Task: estimate the r2SCAN meta-GGA result for K3VO3Se (space group P2_1/m, #11).
Answer: minimum V–O interatomic distance 1.68 Å, minimum V–Se interatomic distance 2.38 Å and minimum K–O interatomic distance 2.67 Å